Computed values

r2SCAN gives HfTiRhIr (F4̄3m, no. 216) an ε2^inter(0.5 eV) of 77, an ε2^inter(0.75 eV) of 45, an ε2^inter(1 eV) of 22, an ε2^inter(1.25 eV) of 16, an ε2^inter(1.5 eV) of 12 and an ε2^inter(2 eV) of 8.3.
r2SCAN+rVV10 predicts that Tl₃POS₃ (P6₃, no. 173) has an electron effective mass mn* (density of states) of 0.64 m₀, an effective density of states for electrons at T = 300 K of 1.3e+19 cm^-3, a ΔE to next CB of 0.81 eV, a hole effective mass mh* of 1.6 m₀, an effective hole mass for density of states calculations of 5.4 m₀ and an effective valence band density of states (300 K) of 3.1e+20 cm^-3.
r2SCAN predicts that Ti₄WRh₃ (P4/mmm, no. 123) has a plasma frequency ωp of 4.14 eV, a root-mean-square Fermi velocity of 3.48 ×10⁵ m/s, an electrical resistivity times electron MFP of 10.7 ×10⁻¹⁶ Ω m², a smallest principal plasma frequency of 2.63 eV, a largest principal plasma frequency of 4.71 eV and a ρλ product along the best axis of 8.22 ×10⁻¹⁶ Ω m².
r2SCAN+U predicts that GaCr₂O₆ (P4₂/mnm, no. 136) has a resistivity–mean free path product along the worst axis of 45.9 ×10⁻¹⁶ Ω m² and a spin polarization of the current of 100 %.
r2SCAN+U gives Ni2CoO2(BO3) (Pbam) a me* of 2.00 m₀.
r2SCAN predicts that LaNiSb₃ (Pbcm, no. 57) has a CIELAB lightness of 76, a CIELAB a* of 0.00, a b* value of 4 and a chroma in the CIE L*a*b* colour space of 4.
r2SCAN predicts that Sc₆GaTe₂ (P6̄2m, no. 189) has a total DOS at the Fermi energy calculated with SOC of 0.41 per eV per atom.
r2SCAN+rVV10 gives C₁₉H₃₁ClN₂O (P1, no. 1) a magnitude of CQ(Cl) of 4.46 MHz and a highest NQR transition frequency for Cl of 2.56 MHz.
r2SCAN predicts that SrTi(PO₄)₂ (C2/c, no. 15) has a Ti 3d PDOS per atom integrated over occupied states of 1.9, an occupied Ti 3d band centre relative to the VBM of -3.77 eV, a P 3p PDOS per atom integrated over occupied states of 1.0, an occupied P 3p band centre relative to the VBM of -4.83 eV, an O 2p PDOS per atom integrated over occupied states of 5.0 and an occupied O 2p band centre relative to the VBM of -2.59 eV.
r2SCAN gives RbCoNpN₃ (P1̄, no. 2) a Np 5f PDOS per atom integrated over occupied states of 3.9, an occupied Np 5f band centre relative to the VBM of -1.77 eV, a N 2p PDOS per atom integrated over occupied states of 3.9 and an occupied N 2p band centre relative to the VBM of -3.85 eV.
r2SCAN predicts that CaAuAl (P21/m) has a nearest-neighbour Au–Al distance of 2.62 Å and a nearest-neighbour Ca–Au distance of 2.88 Å.
r2SCAN+rVV10 shifted to the HSE06 gap gives BaAg₂SiTe₂S₂ (C2, no. 5) a refractive index at 589 nm normal to the bc plane of 2.77, a refractive index at 589 nm for light polarized along b of 2.95 and a refractive index along the c axis at 589 nm of 2.99.
r2SCAN+rVV10 gives C₆H₁₀MnN₈O (P1̄, no. 2) a m*h,b of 1.1 m₀ and an a-axis hole effective mass of 38 m₀.
r2SCAN gives Pb₂GdTaO₆ (C2/m, no. 12) a formation energy from the elements of -2.5 eV atom⁻¹.
r2SCAN+rVV10 predicts that CdIn6Cl8 (R-3) has a valence-band separation Ev1 − Ev2 of 0.00 eV.
r2SCAN gives Sr2Ag2Zn (C2/m) a Sr 4d contribution to N(EF) in states per eV per Sr atom of 0.58, an Ag 4d contribution to N(EF) in states per eV per Ag atom of 0.026 and a Zn 3d contribution to N(EF) in states per eV per Zn atom of 0.004.